{"formula": "Pd₂HfSi₂(100)", "sg": "I4/mmm, no. 139", "case": "film 3.9 angstroms in thickness", "xc": "WC", "remark": "doubtful: it includes the strain energy of another functional's geometry", "surface energy per unit area [J m-2]": 1.81}
{"formula": "BaYCo4P4", "sg": "P4/mmm", "case": "(101) surface, 10.6 Å film", "xc": "HISS", "remark": "doubtful: it includes the strain energy of another functional's geometry", "surface energy per unit area [J m-2]": 1.17}
{"formula": "Al₄InP₂As₃(010)", "sg": "Cm, no. 8", "case": "film 8.0 angstroms in thickness", "xc": "LDA", "remark": "doubtful: it includes the strain energy of another functional's geometry", "surface energy per unit area [J m-2]": 0.90}
{"formula": "Al₃Cu₄Ag(112̄0)", "sg": "P3m1, no. 156", "case": "film 6.8 angstroms in thickness", "xc": "HSE06", "remark": "doubtful: it includes the strain energy of another functional's geometry", "surface energy per unit area [J m-2]": 1.06}
{"formula": "Y5Te", "sg": "P4/mmm", "case": "(110) surface, 13.4 Å film", "xc": "PBEsol", "surface energy per unit area [J m-2]": 0.91}
{"formula": "ThBa₂Li₂S₅(100)", "sg": "C2/m, no. 12", "case": "film 12.0 angstroms in thickness", "xc": "LDA", "remark": "doubtful: it includes the strain energy of another functional's geometry", "surface energy per unit area [J m-2]": 0.54}
{"formula": "AgMg₃Ca₂(101̄0)", "sg": "P6₃/mmc, no. 194", "case": "film 5.3 angstroms in thickness", "xc": "HSE06", "remark": "doubtful: it includes the strain energy of another functional's geometry", "surface energy per unit area [J m-2]": 0.66}
{"formula": "NiVGe(100)", "sg": "P2₁/m, no. 11", "case": "film 10.9 angstroms in thickness", "xc": "HSE06", "remark": "doubtful: it includes the strain energy of another functional's geometry", "surface energy per unit area [J m-2]": 1.85}
{"formula": "Al₃PtRu₂(101)", "sg": "P4/mmm, no. 123", "case": "film 8.6 angstroms in thickness", "xc": "PBEsol", "surface energy per unit area [J m-2]": 2.69}
{"formula": "CaAg2Ga", "sg": "R-3m", "case": "(10-10) surface, 7.8 Å film", "xc": "PET-OMat-S (machine-learned potential)", "surface energy per unit area [J m-2]": 0.61}
{"formula": "BiSn₂Ag(001)", "sg": "Cmcm, no. 63", "case": "film 12.8 angstroms in thickness", "xc": "LDA", "remark": "doubtful: it includes the strain energy of another functional's geometry", "surface energy per unit area [J m-2]": 0.66}
{"formula": "TlAt", "sg": "Fm-3m", "case": "(001) surface, 14.0 Å film", "xc": "PBEsol", "surface energy per unit area [J m-2]": 0.10}
{"formula": "NiCo₂Ru(112̄0)", "sg": "P6̄m2, no. 187", "case": "film 5.1 angstroms in thickness", "xc": "r2SCAN", "surface energy per unit area [J m-2]": 2.47}
{"formula": "ScYAs(100)", "sg": "P4/nmm, no. 129", "case": "film 4.1 angstroms in thickness", "xc": "MACE-MPA-0 (machine-learned potential)", "surface energy per unit area [J m-2]": 0.96}
{"formula": "Ba₄SbTe₂Cl(100)", "sg": "I4/mmm, no. 139", "case": "film 13.7 angstroms in thickness", "xc": "HSE06", "surface energy per unit area [J m-2]": 0.27}
{"formula": "PdCoSi₄(112̄0)", "sg": "R3̄m, no. 166", "case": "film 7.7 angstroms in thickness", "xc": "optB88-vdW", "remark": "doubtful: it includes the strain energy of another functional's geometry", "surface energy per unit area [J m-2]": 1.27}